First-principles data

Within r²SCAN molecular dynamics, the recoil ejection of GeO from the surface of clean Ge(100)-p(2×2) buckled-dimer surface after addition of 1.6 O atoms per nm² (outward-normal kick to the whole GeO group incl. shared ligands, 3 Ge-Ge, 1 Ge-O and 1 O-Ge bonds to the surface, Ge 0.82 Å below the highest atom, 1.28 nm² cell, 0 K, single trajectory at 6.565 eV recoil) is found to have a force on the GeO group directed back towards the surface at 180.13 fs of 0.23 eV/Å and a force on the GeO group directed back towards the surface at 237.76 fs of 0.14 eV/Å.